Calculated properties

compound & space group & case & theory & CBM depth below vacuum [eV] \\
\hline
mercury gallium selenide HgGa$_2$Se$_2$ & No. 166 & (0001) surface plane, terminated by Hg over Se, from the bulk band edges & r2SCAN+rVV10 & 4.1 \\
barium ethanedioate(100) & No. 2 & terminated by Ba over 2 O, from the bulk band edges & HSE06 & 1.6 \\
sodium trifluorocuprate(010) & No. 14 & terminated by F over F and Na, from the bulk band edges & HSE06 & 3.9 \\
C$_6$H$_8$ClCuN$_2$(20$\bar{1}$) & No. 15 & terminated by a half layer of H over NH, C, C, C, H, CuC, 2 H, HCl, CH, C, N, N, C, CH, HCl, 2 H, CuC, H, C, C, C, NH, 4 H and NH, from the bulk band edges & HSE06 & 3.3 \\
titanium trisulphide(10$\bar{1}$) & No. 11 & terminated by S over 2 S, from the bulk band edges & r2SCAN+rVV10 & 5.0 \\
lanthanum yttrium oxide LaY$_{15}$O$_{24}$ & No. 5 & (001) surface plane, terminated by YO$_2$ over O, 2 Y, YO$_3$ and YO$_2$, from the bulk band edges & HSE06 & 0.4 \\
AgZn2GaO4 & I-42m & (110) surface, ending in O over 2 Zn, from the bulk band edges & HSE06 & 5.2 \\
lecontite (NH$_4$NaSO$_4$·2H$_2$O) & - & (101) surface plane, terminated by H (out of H$_5$NaO$_2$) over H (out of HO), N, H, H$_2$O, O (out of HO), H$_4$NaO$_2$ (out of H$_5$NaO$_2$) and O, from the bulk band edges & HSE06 & 0.1 \\